{"compound": "yttrium oxytelluride", "space_group": "I4/mmm", "method": "DFT-r2SCAN", "crystal density [g/cm³]": 5.84, "cohesive energy (E_coh) [eV atom⁻¹]": 6.49}
{"compound": "Cs3Au7", "space_group": "P-1", "method": "DFT-r2SCAN", "bandwidth of hyperbolic dispersion [eV]": 0.91, "chroma √(a*² + b*²)": 3, "CIE L*": 73, "a*": -1, "b*": 3, "plasma energy (minimum over polarisation directions) [eV]": 2.08}
{"compound": "Y3InN", "space_group": "Pm-3m", "method": "DFT-r2SCAN", "formation energy per atom [eV atom⁻¹]": -1.18}
{"compound": "Ba2HgSbO6", "space_group": "Fm-3m", "method": "G0W0 from r²SCAN", "G0W0/r2SCAN relative band narrowing at E_F [%]": -11, "occupied quasiparticle bandwidth from one-shot GW on r2SCAN [eV]": 6.89, "quasiparticle renormalization factor Z at E_F from G₀W₀ on top of r²SCAN": 0.57}
{"compound": "Fe2Ga2As2O9", "space_group": "Pbam", "system": "temperature: 300, mass of: Ga, mass: 27.0", "method": "Boltzmann equation in r²SCAN+U, with Ga's mass set to 27", "remark": "without scattering by spins", "r2SCAN+U Boltzmann-transport lattice thermal conductivity κ_lat at 300 K, averaged over x, y and z, with the mass of one element artificially changed [W m⁻¹ K⁻¹]": 6.74, "κ_L along the highest-κ_L direction with one element's mass modified (BTE, r²SCAN+U, 300 K) [W m⁻¹ K⁻¹]": 8.88, "lowest directional κ_L at 300 K (r2SCAN+U, phonon BTE, one element's mass altered) [W m⁻¹ K⁻¹]": 4.60, "r²SCAN+U Boltzmann-transport phonon thermal conductivity anisotropy factor (maximum/minimum) at 300 K with one element's atomic mass altered": 1.93, "mean lattice thermal conductivity κ_l at 300 K with all elements monoisotopic and one assigned a different mass (Boltzmann transport, r2SCAN with a Hubbard U) [W m⁻¹ K⁻¹]": 6.80, "r²SCAN+U phonon BTE thermal conductivity in the a direction at 300 K with a modified mass for one atomic species [W m⁻¹ K⁻¹]": 4.60}
{"compound": "CaMgMn2O4", "space_group": "Pmn21", "method": "DFT-HSE06", "calculated minimum direct band gap [eV]": 3.09}
{"compound": "RbTcN2", "space_group": "Cmce", "system": "spin-orbit: if heavy", "method": "linear response in r²SCAN", "total EPC strength": 0.25}
{"compound": "DyYO2S", "space_group": "P3m1", "method": "DFT-r2SCAN", "remark": "4f moments left out", "net magnetic moment μ [Bohr magnetons per atom]": 0.00}